DFT results

Q: What does HSE06//r2SCAN+rVV10 give for initially bare β-Si3N4(10-10), after replacing 2 N by 3 O at 2.3 places per nm² (1.32 nm² cell) (remark: a rebuilt layer, which a real surface needn't reach)?
A: The change in the vacuum level from the unmodified surface, with potentials aligned deep in the slab is -0.27 eV.

Task: estimate the RPBE//r2SCAN+rVV10 result for Si(110), with one H on each top Si atom, after replacing 2.4 H per nm² by F (1.25 nm² cell) (remark: r2SCAN+rVV10 missed its lab check on level shifts).
Answer: change in the vacuum level from the unmodified surface, with potentials aligned deep in the slab 0.40 eV

Task: estimate the RPBE//r2SCAN+rVV10 result for initially bare wurtzite ZnO(10-10) with 0.7 O/nm² each replaced by 2 Br (A = 1.34 nm² per surface cell).
Answer: change in the vacuum level from the unmodified surface, with potentials aligned deep in the slab 0.27 eV

Q: What does HSE06//r2SCAN+rVV10 give for the (010) surface of β-Ga2O3, hydroxylated with 5.8 terminal and 5.8 bridging OH groups per nm², following adsorption of 0.7 HF per nm² (A = 1.37 nm² per surface cell)?
A: The change in the vacuum level from the unmodified surface, with potentials aligned deep in the slab is 0.24 eV.

Task: estimate the HSE06//r2SCAN+rVV10 result for a rearranged m-HfO2(001) slab with HF adsorbed on the bare surface at an areal density of 17.1 nm⁻² (A = 1.05 nm² per surface cell) (remark: a rebuilt layer, which a real surface needn't reach).
Answer: change in the vacuum level from the unmodified surface, with potentials aligned deep in the slab -1.08 eV

Q: What does r2SCAN+rVV10 give for restructured pre-fluorinated rutile TiO2(110) carrying terminal and bridge-bonded F, following adsorption of 5.2 HF molecules per nm² (A = 1.15 nm² per surface cell) (remark: a rebuilt layer, which a real surface needn't reach; sensitive to the slab's thickness)?
A: The change in the vacuum level from the unmodified surface, with potentials aligned deep in the slab is -0.03 eV.

Q: What does r2SCAN+rVV10 give for a rearranged form of amorphous Al2O3 with F, after adsorbing 0.9 HF per nm² (1.11 nm² cell) (remark: a rebuilt layer, which a real surface needn't reach; one patch of a glass that a learned potential made)?
A: The change in the vacuum level from the unmodified surface, with potentials aligned deep in the slab is 0.04 eV.

Task: estimate the r2SCAN+rVV10 result for initially clean amorphous InGaZnO4 with 6.0 O atoms per nm² each replaced by 2 Cl (A = 1.16 nm² per surface cell) (remark: a rebuilt layer, which a real surface needn't reach; one patch of a glass that a learned potential made).
Answer: change in the vacuum level from the unmodified surface, with potentials aligned deep in the slab 1.00 eV

Task: estimate the HSE06//r2SCAN+rVV10 result for (111)-oriented bixbyite In2O3 with 6.8 oxygen atoms per nm² of its clean surface exchanged for bromine at 2 Br per O (A = 1.78 nm² per surface cell) (remark: a rebuilt layer, which a real surface needn't reach).
Answer: change in the vacuum level from the unmodified surface, with potentials aligned deep in the slab 1.52 eV

Q: What does HSE06//r2SCAN+rVV10 give for HCl-dosed SiO2 (0001) surface (α-quartz, initially 9.7 geminal Si-OH per nm²) after adsorption of 1.4 HCl per nm² (A = 1.44 nm² per surface cell)?
A: The change in the vacuum level from the unmodified surface, with potentials aligned deep in the slab is 0.25 eV.

Task: estimate the RPBE//r2SCAN+rVV10 result for Si0.5Ge0.5(100), with OH on each dimer's Si and H on its Ge, on alternate sides of the row, after replacing 2.4 OH per nm² by Cl (A = 1.23 nm² per surface cell) (remark: one random arrangement of the alloy; r2SCAN+rVV10 missed its lab check on level shifts).
Answer: change in the vacuum level from the unmodified surface, with potentials aligned deep in the slab 0.68 eV

Q: What does RPBE//r2SCAN+rVV10 give for monolayer MoS2, after adsorbing 2.9 F per nm² (1.40 nm² cell) (remark: a rebuilt layer, which a real surface needn't reach; its electronic state is in doubt)?
A: The change in the vacuum level from the unmodified surface, with potentials aligned deep in the slab is 0.20 eV.

Task: estimate the RPBE//r2SCAN+rVV10 result for initially bare ZrO2(-111) (monoclinic phase), 0.8 O/nm² exchanged, 2 Br in for every O out (A = 1.33 nm² per surface cell).
Answer: change in the vacuum level from the unmodified surface, with potentials aligned deep in the slab 0.46 eV

Q: What does RPBE//r2SCAN+rVV10 give for hydroxylated rutile SnO2(110), with 4.7 terminal OH and 4.7 bridging OH per nm², after replacing 0.8 OH per nm² by F (A = 1.29 nm² per surface cell) (remark: sensitive to the slab's thickness)?
A: The change in the vacuum level from the unmodified surface, with potentials aligned deep in the slab is 0.16 eV.

Q: What does rev-vdW-DF2//r2SCAN+rVV10 give for formerly bare NiO(100) after exchanging 0.7 O per nm² for Cl at 2 Cl per O (A = 1.38 nm² per surface cell)?
A: The change in the vacuum level from the unmodified surface, with potentials aligned deep in the slab is 0.62 eV.